Computed values

[r2SCAN+U fit to orders] Mn2O6Te (P2_12_12), transition: Curie: θ_CW (fit to energies of magnetic configurations) = 318 K, magnon bandwidth W from a fit to the energies of magnetic configurations = 94 meV, magnon stiffness by total-energy mapping analysis = 106 meV Å²
[hybrid DFT (HSE06)] lanthanum cadmium thorium oxide La2CdThO6 (R-3m): calculated band gap = 3.08 eV
[DFT-PBE] zirconium osmium phosphide ZrOsP (P-62m), spin-paired calculation: volume = 15.5 A^3/atom
[DFT-PBE] BO6PSi (Fdd2): volume = 12.3 A^3/atom
[r2SCAN+U] B3O6V (C2/c): maximum local moment m_max = 1.47 Bohr magnetons, volume magnetization μ_0M = 0.00 T, lowest energy among non-FM spin configurations, referenced to FM = -121 meV per magnetic atom
[r2SCAN+rVV10] GdSeCl (Pmmn): E_form = -2.36 eV/atom
[an optimally tuned hybrid] KF·2H2O (Pmc2_1): calculated band gap = 10.64 eV
[DFT (r2SCAN)] barium nickel vanadium oxide BaNi2V2O8 (R-3): E_form = -2.38 eV/atom
[r2SCAN+rVV10] PbYO2Br (I4mm): E_form = -2.48 eV/atom
[r2SCAN+rVV10] Rb-Na-Ga-Bi compound Rb2NaGaBi2 (Ibam): crystal density = 5.24 g/cm^3, energy relative to the most stable decomposition products = -22 meV per atom, E_coh = 2.29 eV/atom
[r2SCAN+rVV10] palmierite-type Ba3Nb2O8 (R-3m): crystal density = 5.41 g/cm^3, energy relative to the most stable decomposition products = 45 meV per atom, E_coh = 6.51 eV/atom
[DFT (r2SCAN)] Ruddlesden–Popper O7Sr3Ti2: E_form = -3.40 eV/atom
[DFT (r2SCAN)] U2NiP (Pnma): volume = 19.5 A^3/atom
[DFT-PBE] scheelite-type O4SrW: volume = 15.2 A^3/atom
[hybrid DFT (HSE06)] Ac2IK3Te4 (R-3m): calculated band gap = 2.64 eV
[DFT (r2SCAN)] gadolinium ruthenium silicide GdRu3Si2 (P6/mmm): maximum local moment m_max = 7.15 Bohr magnetons, volume magnetization μ_0M = 0.72 T, Fermi-level spin polarization magnitude = 27 %, lowest energy among non-FM spin configurations, referenced to FM = 59 meV per magnetic atom